Computed values

crystal & case & method & remark & binding energy of the Mo 3d5/2 photoemission line (zero at the Fermi level, calibrated using one measured line) [eV] & Mo 3d5/2 chemical shift referenced to the substrate's own Mo 3d5/2 line [eV] \\
\hline
uncovered (110) face of molybdenum & surface Mo atom (bonded to 10 Mo, and to Si of the adsorbate; 0.1 Å above the adsorbate-free surface's top heavy atom) beside reacted SiHCl3 (split into SiH (on Mo) and 3 × Cl (on Mo)), coverage 0.89 per nm² & RPBE ΔSCF on r²SCAN+rVV10 geometries & its lab check passed, but had no case like this; other products may be lower & 227.74 & -0.16 \\